Simulation summary

Formula & Symmetry & Case & Theory & Result & observed \\
\hline
orthorhombic platinum gallium oxide (PtGaO₄) & #65 & - & r2SCAN & Wulff-averaged surface energy 1.06 J m⁻²; Wulff area ratio A_{hkl}/A_total for the dominant form 49 %; particle flatness (Wulff model) 3.047; elongation ratio of the Wulff shape 1.06; equilibrium morphology sphericity 0.76; E_f of a 5 nm nanoparticle -1.023 eV per atom & - \\
triclinic Sc₄Nb₄(PO₄)₈(SO₄)₃(SeO₄) & #1 & - & r²SCANh & calculated smallest direct gap 3.95 eV; calculated E_gap with SO coupling 3.94 eV; mass density 2.93 g/cm3; energy relative to competing phases 31 meV per atom & - \\
tetragonal lanthanum iron nickel germanide (LaFeNi₈Ge₄) & #140 & - & r2SCAN & magnetic moment 0.00 μ_B/atom & - \\
orthorhombic Ti₃GeO₈ & #21 & - & r2SCAN & average volume per atom 11.2 Å3/atom & - \\
trigonal scandium fluoride (Sc₆F) & #162 & - & r2SCAN & average volume per atom 21.5 Å3/atom & - \\
monoclinic KAu₂Cd₃ intermetallic & #12 & - & LDA & magnetic moment 0.00 μ_B/atom & - \\
tetragonal palladium selenide (Pd₄Se) & #114 & (112) slab & the study of adsorption in HSE06+D4 (starting from r²SCAN's structures) & HSE06+D4 adsorption energy of oxygen 1.64 eV & - \\
tetragonal CaNbPd₆ intermetallic & #123 & (112) slab & r2SCAN & E_surf 1.56 J m⁻² & - \\
orthorhombic Rh₆CuAl₅ intermetallic & #65 & (010) slab & r2SCAN & E_surf 2.18 J m⁻² & - \\
tetragonal Ag₁₆BiAl₇B₈O₃₂ & #82 & - & HSE06 & formation energy per atom -1.65 eV per atom & - \\
orthorhombic TlTiWO₅F & #46 & - & the study of doping limits (r²SCAN, against HSE06's band edges) & depth of the n-type pinning level below the bottom of the conduction band 1.24 eV; EF − EV at the p-type doping limit 2.27 eV & - \\
tetragonal strontium cadmium oxide (Sr₄CdO₅) & #87 & (001) slab & r2SCAN & E_surf 0.60 J m⁻² & - \\
Sm₃Ga₅O₁₂ garnet & - & - & r2SCAN & mass density 6.86 g/cm3; energy relative to competing phases -39 meV per atom & density = 6.857 g/cm³ (garnet, cubic, 293 K, X-ray) \\
rhombohedral lithium niobium oxide (Li₇NbO₆) & #146 & - & r2SCAN & depth of the electron polaron state below the conduction band minimum 1.93 eV; electron self-trapping energy 0.83 eV & - \\
Nb4GaC2 & P63/mmc & - & r2SCAN & formation energy per atom -0.61 eV per atom & - \\
hexagonal TbNi₃Cu₂ intermetallic & #191 & (112̄1) slab, spin-restricted & r2SCAN & E_surf 1.85 J m⁻² & - \\
spinel NiCo₂S₄ & - & - & r2SCAN & average volume per atom 14.4 Å3/atom & - \\
orthorhombic barium scandium oxide (Ba₅Sc₆O₁₄) & #36 & hydrogen in an interstitial position (Hᵢ) & r²SCAN, against HSE06's band edges & donor level below the CBM 1.91 eV; acceptor ionisation energy (EA − EV) 3.15 eV; energy separation between the deepest defect level and the nearest band edge 1.91 eV; formation energy of interstitial H⁺ with the Fermi level at the valence band maximum (H₂ gas reference) -2.01 eV & - \\
trigonal NdHfSbO₆ & #149 & - & HSE06 & ε(0) 15.4 & - \\
Nd2NiCoO6 & P21/c & - & HSE06, on the structure from r²SCAN, of the electrons alone, at long wavelengths & birefringence Δn 0.044; refractive index n 2.778 & - \\
FeB-type YPt & Pnma & - & PBEsol & G-modulus 38 GPa; elastic modulus 102 GPa & - \\
triclinic cesium chromium niobium oxide (Cs₂₄Cr₇NbO₂₈) & #1 & - & HSE06 & average volume per atom 24.2 Å3/atom & - \\
Li4Pd2Sn & R-3m & - & r²SCAN+rVV10 & average volume per atom 15.6 Å3/atom & - \\
CoRu3 & P-6m2 & (0001) surface & RPBE & DFT (RPBE) adsorption energy for H* -0.47 eV; DFT (RPBE) adsorption energy for S* -2.13 eV; hydrogen adsorption energy minus sulfur adsorption energy calculated with the RPBE functional 1.66 eV & - \\